Calculated properties

Compound  System  Theory  Remark  Result
pristine copper (100) substrate  surface Cu atom (bonded to 8 Cu, and to O of the adsorbate; 0.1 Å above the adsorbate-free surface's top heavy atom; one of 4 alike) beside intact adsorbed O3, coverage 0.99 per nm²  RPBE ΔSCF on r²SCAN+rVV10 geometries  at best metastable, as a reacted form is lower  binding energy of the Cu 2p3/2 photoemission line (zero at the Fermi level, calibrated using one measured line) 932.32 eV; copper 2p3/2 core-electron binding energy shift (ΔCEBE) from the same level in the substrate -0.49 eV
clean (111)-oriented Cu2O surface  surface Cu atom (bonded to 2 H and O, and to Si of the adsorbate; 0.3 Å below the adsorbate-free surface's top heavy atom) beside reacted SiH3(NiPr2) (split into C6H16NSi (on Cu and O) and H (on Cu)), coverage 0.81 per nm²  PBEsol ΔSCF on r²SCAN+rVV10 geometries  its lab check passed, but had no case like this; another termination may be more stable; the surface is metastable, as it has a lower form; includes a rearrangement of the slab; its calibration, in a metal, may not carry over; other products may be lower; less sure for a transition metal in a compound  binding energy E_b of the copper 2p3/2 level with respect to the vacuum level of the surface without adsorbates (calibrated to one measured line) 938.10 eV